r²SCAN+rVV10 run on Cu(111) surface carrying 18.2 adsorbed sulfur atoms per nm², with no termination before adsorption, simulation cell with a 0.66 nm² cross-section parallel to the surface (remark: a rebuilt layer, which a real surface needn't reach) finished: avg. Bader charge of added S (bonded to 5 Cu, ≥1 of them > 0.6 Å above it) = -0.75 e, mean S–Cu bond distance for added S coordinated to 5 Cu and lying more than 0.6 Å below at least one of them = 2.319 Å
r²SCAN+rVV10 run on rearranged form of fluorinated β-Ga2O3(010), with terminal F and bridging F, after replacing 4.4 O per nm² by 2 F each, simulation cell with a 1.37 nm² cross-section parallel to the surface (remark: a rebuilt layer, which a real surface needn't reach) finished: Bader charge state (average net charge) of newly added F attached to 2 Ga = -0.75 e, average F-Ga distance for added F with 2 bonded Ga neighbors = 1.953 Å
r²SCAN+rVV10 run on clean (10-10) surface of AlN following HF adsorption to a coverage of 1.1 molecules/nm², simulation cell with a 0.93 nm² cross-section parallel to the surface finished: Bader charge state (average net charge) of newly added H attached to 1 N = 0.36 e, average H-N distance for added H with 1 bonded N neighbors = 1.022 Å
r²SCAN+rVV10 run on hydroxylated monoclinic HfO2(001) with a bridging OH coverage of 7.6 per nm², in which 7.6 OH per nm² have been replaced by Br, simulation cell with a 1.05 nm² cross-section parallel to the surface finished: Bader charge state (average net charge) of newly added Br attached to 2 Hf = -0.63 e, average Br-Hf distance for added Br with 2 bonded Hf neighbors = 2.776 Å
r²SCAN+rVV10 run on Al(111) surface carrying 1.2 adsorbed fluorine atoms per nm², with no termination before adsorption, simulation cell with a 0.83 nm² cross-section parallel to the surface finished: Bader charge state (average net charge) of newly added F attached to 1 Al = -0.91 e, average F-Al distance for added F with 1 bonded Al neighbors = 1.683 Å
r²SCAN+rVV10 run on initially bare Si(100), with buckled dimers (p(2×2)), after adsorbing 1.7 HBr per nm², 1.18 nm² cell finished: Bader charge state (average net charge) of newly added H attached to 1 Si = -0.65 e, average H-Si distance for added H with 1 bonded Si neighbors = 1.489 Å
r²SCAN+rVV10 run on initially bare Mo(110), after adsorbing 14.3 F per nm², 0.84 nm² cell finished: Bader charge state (average net charge) of newly added F attached to 3 Mo = -0.69 e, average F-Mo distance for added F with 3 bonded Mo neighbors = 2.200 Å
r²SCAN+rVV10 run on rearranged OH-bearing amorphous Al2O3 surface at an adsorbed HCl coverage of 3.6 nm⁻², simulation cell with a 1.11 nm² cross-section parallel to the surface (remark: a rebuilt layer, which a real surface needn't reach; one patch of a glass that a learned potential made) finished: Bader charge state (average net charge) of newly added H attached to 1 O = 0.62 e, average H-O distance for added H with 1 bonded O neighbors = 0.979 Å